DFT results

r2SCAN meta-GGA predicts that VAl (P-6m2) has a N(E) within ~0.2 eV of E<sub>F</sub> of 0.568 states/eV per atom and an avg. Fermi velocity v<sub>F</sub> of 3.987 10⁵ m/s.

DFT-LDA gives Li<sub>6</sub>PAs (P4/mmm) a N(E) within ~0.2 eV of E<sub>F</sub> of 0.445 states/eV per atom.